DFT results

A Zn atom (bonded to 4 O; 3.82 Å from the defect) at interstitial H (charge +1; as a hydroxyl; nearest metals Zn at 2.3 Å, Ga at 2.4 Å, Zn at 2.5 Å, Ga at 2.7 Å and Ga at 3.2 Å) in amorphous Ga-Zn oxide (Ga:Zn = 2:1) was studied in DFT-r2SCAN (remark: such values missed their lab check; a learned potential made the glass; includes a lasting rearrangement of the glass), where its C_Q (e²qQ/h) of ⁶⁷Zn equals 22.8 MHz and its electric-field-gradient (EFG) asymmetry η equals 0.39.
Within DFT-r2SCAN, a Zn atom (bonded to 4 O; 2.47 Å from the defect) at interstitial H (charge -1; as a hydroxyl; nearest metals Zn at 2.5 Å, Zn at 2.5 Å, Zn at 2.8 Å, Zn at 2.9 Å and Ga at 3.0 Å) in amorphous ternary oxide containing gallium and zinc in a mole ratio of 1 to 5 (remark: such values missed their lab check; a learned potential made the glass; metals trap two of the electrons, and in HSE06 such forms are almost never as stable as charge +1; includes a lasting rearrangement of the glass) is found to have a C_Q (e²qQ/h) of ⁶⁷Zn of 14.9 MHz and an electric-field-gradient (EFG) asymmetry η of 0.18.
Within LAK on r2SCAN geometries, a Zn atom (bonded to 4 O; 2.96 Å from the defect) at an O vacancy (charge +2; the missing O was bonded to 2 Ga and 1 Zn; nearest metals Ga at 1.6 Å, Ga at 2.0 Å, Zn at 2.0 Å, Zn at 3.0 Å and Zn at 3.4 Å) in amorphous ternary oxide containing gallium and zinc in a mole ratio of 1 to 1 (remark: such values missed their lab check; a learned potential made the glass; includes a lasting rearrangement of the glass) is found to have a C_Q (e²qQ/h) of ⁶⁷Zn of 21.1 MHz.
Within DFT-r2SCAN, a Zn atom (bonded to 4 O; 2.73 Å from the defect) at an O vacancy with one H 2.1 Å away (charge -1; as H on metal; the missing O was bonded to 1 In and 3 Zn; the metals nearest to the vacant site are Zn at 1.6 Å, Zn at 1.9 Å, In at 2.0 Å, Zn at 2.7 Å and Zn at 3.3 Å) in amorphous In-Ga-Zn oxide (In:Ga:Zn = 3:1:1) (remark: such values missed their lab check; a learned potential made the glass; it may ionize in a larger cell; metals trap two of the electrons, and in HSE06 such forms are almost never as stable as charge +1) is found to have a C_Q (e²qQ/h) of ⁶⁷Zn of 27.2 MHz and an electric-field-gradient (EFG) asymmetry η of 0.13.
Within LAK on r2SCAN geometries, a Zn atom (neighbours O at 1.93, 1.93, 2.06 and 2.15 Å; nearest metal Ga at 3.09 Å; 2.27 Å from the defect) at an O vacancy (charge +2; the missing O was bonded to 3 Ga and 1 Zn; nearest metals Zn at 2.3 Å, Ga at 2.4 Å, Ga at 2.5 Å, Ga at 2.6 Å and Ga at 3.2 Å) in amorphous ternary oxide containing gallium and zinc in a mole ratio of 5 to 1 (remark: such values missed their lab check; a learned potential made the glass; includes a lasting rearrangement of the glass) is found to have a C_Q (e²qQ/h) of ⁶⁷Zn of -26.6 MHz and an electric-field-gradient (EFG) asymmetry η of 0.46.
Within LAK on r2SCAN geometries, a Zn atom (bonded to 5 O; to 4 O without the defect; 2.75 Å from the defect) at interstitial H (charge -1; as a hydroxyl; nearest metals Zn at 2.6 Å, Zn at 2.6 Å, Zn at 2.6 Å, Ga at 2.7 Å and Zn at 2.7 Å) in amorphous phase of In-Ga-Zn-O with 1:3:6 cation stoichiometry (remark: such values missed their lab check; a learned potential made the glass; metals trap two of the electrons, and in HSE06 such forms are almost never as stable as charge +1; includes a lasting rearrangement of the glass) is found to have a C_Q (e²qQ/h) of ⁶⁷Zn of 21.6 MHz.
Within HSE06 on r2SCAN geometries, a Zn atom (bonded to 4 O; 3.23 Å from the defect) at an O vacancy holding one H (charge -1; as H on metal; the missing O was bonded to 3 In; nearest metals In at 2.1 Å, In at 2.2 Å, In at 2.3 Å, Zn at 3.1 Å and Zn at 3.2 Å) in amorphous In-Zn oxide (In:Zn = 1:1) (remark: such values missed their lab check; a learned potential made the glass; it may ionize in a larger cell; metals trap two of the electrons, and in HSE06 such forms are almost never as stable as charge +1) is found to have a C_Q (e²qQ/h) of ⁶⁷Zn of 18.4 MHz.
Within LAK on r2SCAN geometries, a Zn atom (bonded to 4 O; 3.93 Å from the defect) at an O vacancy (charge 0; the missing O was bonded to 1 In and 3 Zn; nearest metals Zn at 1.3 Å, Zn at 1.5 Å, Zn at 2.1 Å, In at 2.6 Å and In at 3.4 Å) in amorphous ternary oxide containing indium and zinc in a mole ratio of 1 to 5 (remark: such values missed their lab check; a learned potential made the glass; includes a lasting rearrangement of the glass) is found to have a C_Q (e²qQ/h) of ⁶⁷Zn of -12.6 MHz.
Within r2SCAN with semicore states, a Zn atom (bonded to 4 O at 1.95 to 2.07 Å) (the lower in coupling of 2 such) in amorphous ternary oxide containing indium and zinc in a mole ratio of 1 to 2 (pristine, quenched model 6) (remark: such values missed their lab check; a learned potential made the glass; the sign means little, as η is near 1) is found to have a C_Q (e²qQ/h) of ⁶⁷Zn of -17.5 MHz.
A Zn atom (bonded to 5 O at 1.95 to 2.32 Å) in amorphous phase of In-Ga-Zn-O with 2:1:2 cation stoichiometry (pristine, quenched model 7) was studied in r2SCAN with semicore states (remark: such values missed their lab check; a learned potential made the glass), where its C_Q (e²qQ/h) of ⁶⁷Zn equals -10.6 MHz.
Within HSE06 on r2SCAN geometries, a Zn atom (bonded to 4 O; 3.94 Å from the defect) at an O vacancy holding one H (charge +1; as H on metal; the missing O was bonded to 2 In and 1 Ga; nearest metals Ga at 1.9 Å, In at 2.3 Å, In at 2.3 Å, Zn at 3.0 Å and In at 3.7 Å) in amorphous In-Ga-Zn oxide (In:Ga:Zn = 1:2:1) (remark: such values missed their lab check; a learned potential made the glass) is found to have a C_Q (e²qQ/h) of ⁶⁷Zn of 13.4 MHz.
Within LAK on r2SCAN geometries, a Zn atom (bonded to 4 O; 3.80 Å from the defect) at an O vacancy holding one H (charge -1; as H on metal; the missing O was bonded to 1 In and 3 Zn; nearest metals Zn at 1.5 Å, Zn at 1.9 Å, In at 2.2 Å, Zn at 2.7 Å and Zn at 2.9 Å) in amorphous In-Zn oxide (In:Zn = 1:3) (remark: such values missed their lab check; a learned potential made the glass; it may ionize in a larger cell; metals trap two of the electrons, and in HSE06 such forms are almost never as stable as charge +1) is found to have a C_Q (e²qQ/h) of ⁶⁷Zn of -15.9 MHz.